Computed values

compound  symmetry  functional  formation energy referenced to the Cm phases of GaAl₃N₄ and ScAl₃N₄ [meV/atom]
ScGaAl6N8  P1  PBEsol  5.653